DFT results

At the PBEsol level, hexagonal Li<sub>6</sub>CoSb<sub>2</sub> (P-62m) shows a density of 3.654 g/cm³, a mean distance to the nearest neighbour of 2.726 Å, a lattice constant a of 7.787 Å, a lattice constant c of 2.978 Å and a mean distance from the Sb site to its 11 nearest neighbours of 2.905 Å. According to PBEsol, WC (P63mc) has a density of 13.04 g/cm³, a mean distance to the nearest neighbour of 2.000 Å, a lattice constant a of 3.122 Å, a lattice constant c of 23.62 Å and a mean distance from the W site to its 4 nearest neighbours of 2.029 Å. In experiments on WC (simple hexagonal, P-6m2), the density is 15.7 g/cm³. At the r2SCAN level, hexagonal ordered Hg<sub>0.5</sub>Zn<sub>0.5</sub>Se (P6<sub>3</sub>mc) (P3m1 order with 50% unlike pairs) shows a density of 6.759 g/cm³ and a mean distance to the nearest neighbour of 2.513 Å. According to PBEsol, trigonal Ga<sub>2</sub>InP<sub>3</sub> (P3m1) has a density of 4.404 g/cm³, a mean distance to the nearest neighbour of 2.380 Å, a lattice constant a of 3.946 Å, a lattice constant c of 9.708 Å and a mean distance from the In site to its 4 nearest neighbours of 2.494 Å. At the PBE level, Y2Sc2AlN5 (R3m) shows a density of 4.970 g/cm³, a mean distance to the nearest neighbour of 2.282 Å, a lattice constant a of 3.263 Å, a lattice constant c of 39.65 Å and a mean distance from the Al site to its 6 nearest neighbours of 2.192 Å. At the LDA level, trigonal Zn<sub>3</sub>SeTe<sub>2</sub> (P3m1) shows a density of 5.885 g/cm³, a mean distance to the nearest neighbour of 2.496 Å, a lattice constant a of 4.136 Å, a lattice constant c of 10.10 Å and a mean distance from the Zn site to its 4 nearest neighbours of 2.532 Å. At the PBEsol level, tetragonal ScGeInTe<sub>4</sub> (I-4m2) shows a density of 6.123 g/cm³, a mean distance to the nearest neighbour of 2.867 Å, a lattice constant a of 5.892 Å, a lattice constant c of 11.61 Å and a mean distance from the In site to its 6 nearest neighbours of 2.960 Å. According to r2SCAN, tetragonal ordered W<sub>0.5</sub>Mo<sub>0.5</sub>O<sub>3</sub> (P4/mmm) (P4/mmm order with 33% unlike pairs) has a density of 5.682 g/cm³ and a mean distance to the nearest neighbour of 1.899 Å.